We ran DD-PBE0 on HSE06 geometries on zinc incorporated on the indium sublattice next to germanium incorporated on the indium sublattice in cubic diindium trioxide (charge +1, spin 1/2, on the In site with 6 O at a mean 2.18 Å and the In site with 6 O at a mean 2.19 Å, about C1 symmetry, nucleus: Zn with 5 O at 2.04 to 2.19 Å, part of the defect, 2.19 Å from the atom with the most spin) (remark: a lower, rearranged state exists) and found that its eQV_zz/h (⁶⁷Zn) is -14.7 MHz and its net spin within the atom's Voronoi cell is 0.007 electrons. When tin incorporated on the zinc sublattice next to silver incorporated on the zinc sublattice in B4 zinc monoxide (charge +2, spin 1/2, about C1 symmetry, nucleus: Zn with 4 O at 1.96 to 1.98 Å, 3.44 Å from the atom with the most spin) is calculated with r²SCAN on HSE06 geometries, the eQV_zz/h (⁶⁷Zn) is 2.53 MHz and the net spin within the atom's Voronoi cell is 0.007 electrons. When Ga on Zn's site next to Li on Zn's site in InGaZnO4 in P2/m (Ga and Zn ordered in rows, charge +1, spin 1/2, about C1 symmetry, nucleus: Zn with 4 O at 1.96 to 2.04 Å, 2.04 Å from the atom with the most spin) is calculated with PBEsol on HSE06 geometries, the eQV_zz/h (⁶⁷Zn) is 9.54 MHz and the net spin within the atom's Voronoi cell is 0.012 electrons. We ran DD-PBE0 on HSE06 geometries on zinc incorporated on the aluminum sublattice next to zinc incorporated on the aluminum sublattice in wurtzite aluminium nitride in P63mc, No. 186 (charge +1, spin 3/2, about Cs symmetry, nucleus: Zn with 4 N at 1.93 to 2.17 Å, part of the defect, 2.17 Å from the atom with the most spin, mean of 2 alike) and found that its eQV_zz/h (⁶⁷Zn) is 39.4 MHz and its net spin within the atom's Voronoi cell is 0.089 electrons. When zinc incorporated on the gallium sublattice next to manganese incorporated on the gallium sublattice in wurtzite gallium mononitride in P63mc, No. 186 (charge -1, spin 2, about Cs symmetry, nucleus: Zn with 4 N at 2.02 to 2.09 Å, part of the defect, 3.11 Å from the atom with the most spin) is calculated with r²SCAN on HSE06 geometries, the eQV_zz/h (⁶⁷Zn) is 10.0 MHz and the net spin within the atom's Voronoi cell is 0.000 electrons.